DFT results

crystal & symmetry & case & functional & remark & result & measured \\
\hline
Zr2TiPdSi4 & Pm, No. 6 & Ga_Si defect (site 2 of 4), 12.5% Ga-doped & RPBE & - & DOS within ~0.4 eV of EF 0.550 states/eV per atom & - \\
InGaSb2 & P3m1, No. 156 & - & PET-OMAD-S (machine-learned potential) & - & Hill shear modulus 21.32 GPa; polycrystalline Young's modulus (Hill) 55.01 GPa; elastic modulus C11 71.55 GPa; elastic modulus C12 31.87 GPa; elastic modulus C13 24.21 GPa; elastic modulus C33 89.91 GPa & - \\
D019 Ni3Sn & - & - & DFT-PBE & doubtful: it includes the strain energy of another functional's geometry & heat of formation -0.1 eV atom⁻¹ & formation enthalpy -93.8 kJ/mol (LT, 298 K) \\
monoclinic GaAlO3 (100) & C2/m, No. 12 & 11.7 Å thin film & SevenNet-0 (machine-learned potential) & - & γ_surf 0.6 J/m^2 & - \\
BaSrMn2O6 & P-6m2 & - & LDA+U & not the ground state; doubtful: the cell and its end members may not have kept one structure & excess enthalpy over a mechanical mixture of P63/mmc BaMnO3 and P63/mmc SrMnO3 13.25 meV/atom & - \\
BiSbCr2O6 & R3, No. 146 & - & MACE-MPA-0 (machine-learned potential) & - & average volume per atom 13 Å³ per atom & - \\
chalcopyrite CuInSe2 & I-42d & (110) surface, 6.2 Å film & PBE+D3(BJ) & doubtful: it includes the strain energy of another functional's geometry & γ_surf 0.6 J/m^2 & - \\
Cs2FCl & R-3m, No. 166 & neutral V_F defect, -1.2% biaxial strain in the (0001) plane of the ordered structure, 28-atom supercell, referenced to the pure elements & DFT (LDA) & doubtful: it includes the strain energy of another functional's geometry & formation energy E_f 6.1 eV & - \\
HfZrNi2Sn2 & R3m, No. 160 & - & PET-OMat-S+D3(BJ) (machine-learned potential) & - & average volume per atom 19 Å³ per atom & - \\
Ga4PAs3 (11-20) & R3m, No. 160 & 4.0 Å thin film & DFT-PBE & - & mean nearest-neighbour distance 2.389 Å; z_max − z_min of the slab's atomic positions 2.594 Å; separation of the closest pair of atoms 2.312 Å & - \\
Ta3AlC2 MAX phase & - & W_Ta defect (6-fold site), 5.56% W-doped & MS2 & - & DOS within ~0.4 eV of EF 0.216 states/eV per atom & - \\
TiVO4 & Cmmm, No. 65 & - & DFT-PBEsol & - & average volume per atom 10 Å³ per atom & - \\